| crystal | case | method | remark | core-level C 1s binding energy (from the vacuum level of the adsorbate-free surface, calibrated to one measured line) [eV] |
|---|---|---|---|---|
| dehydrated amorphous SiO2 surface exposing strained silicon atoms and bearing 1.4 free OH groups per square nanometer | C atom (in C2H6Al; bonded to 3 H and Al; one of 2 alike) of reacted AlMe3 (split into C2H6Al (on O) and CH3 (on Si)), θ = 0.69 nm⁻² | HSE06 ΔSCF on r²SCAN+rVV10 geometries | its lab check passed, but had no case like this; one small patch, and a learned potential made the glass; the surface is metastable, as it has a lower form; other products may be lower | 288.97 |